tetragonal CsRbCaI₄ (space group I4mm, tetragonal) | rSCAN | directional harmonic mean hole mass ⟨1/m_h*⟩⁻¹: 1.686 m0
tetragonal Cu₂InGaS₄ (space group I4̄, tetragonal) | r²SCAN | bulk modulus B_0: 79 GPa
SnGe5N8 (space group F-43m), +0.8% biaxial strain in the (001) plane | PET-MAD-S 1.6 (machine-learned potential) | Tr(κ_L)/3 at 300 K: 27.36 W/(m·K) | lattice thermal conductivity perpendicular to the c axis at 300 K: 26.80 W/(m·K) | phonon thermal conductivity along the c-axis at 300 K: 28.46 W/(m·K) | orientation-averaged phonon thermal conductivity at 300 K for isotopically pure material: 28.68 W/(m·K)
Y3Te2Se (space group P-3m1) | LDA (VWN) | density of states N(E) averaged over approximately E_F ± 0.2 eV: 0.627 states/eV per atom
CdZn3O4 (space group Amm2) | GGA-PBEsol | formation energy from the elements: -1.3 eV/atom
orthorhombic Zr₄Si₃GeTe₂Se₂ (space group Fmm2, orthorhombic) | r²SCAN | formation energy from the elements: -1.0 eV/atom
rhombohedral RbRhS₂ (space group R3̄m, rhombohedral), with the lattice vectors of KRhS₂ | HSE | calculated smallest valence-to-conduction band gap at the same k-point: 2.329 eV
rhombohedral indium monosulfide (space group R3m, rhombohedral), under biaxial strain of -1.2% in the (0001) plane | r²SCAN+D3(BJ) | a-axis length: 3.824 Å | cell length c: 24.61 Å | density: 4.696 g/cm3 | nearest-neighbor distance averaged over all atoms: 2.510 Å | shortest S–neighbor distance in the first coordination shell: 2.510 Å | maximum first-shell S–neighbour separation r_max: 2.510 Å; vs experimental value: unstrained InS (Pnnm): density 5.18 g/cm³